Simulation summary

1. BeSi2CN2 [Cm]: evGW0 calculated bandgap 3.72 eV
2. TlBaSe2 [I-42m]: hybrid DFT (HSE06) calculated bandgap 1.85 eV
3. hexagonal Al2Sc [P63/mmc]: DFT (r2SCAN) calculated bandgap 0.00 eV [measured: Al2Sc (C15 (Cu2Mg type), Fd-3m): band gap 0 eV (a metal, no gap)]
4. beta-MoO4Zn: DFT (r2SCAN) calculated bandgap 2.53 eV [measured: band gap 3.22 eV (wolframite)]
5. rhombohedral Ga2GeMgO6 [R3]: DFT (r2SCAN) calculated bandgap 3.75 eV
6. tetragonal ClLuO [P4/nmm]: hybrid DFT (HSE06) calculated bandgap 6.58 eV
7. NaLiAs2Te4 [R-3m]: r2SCAN+rVV10 calculated bandgap 1.02 eV
8. Y2SiCl2 [P-3m1]: hybrid DFT (HSE06) calculated bandgap 0.28 eV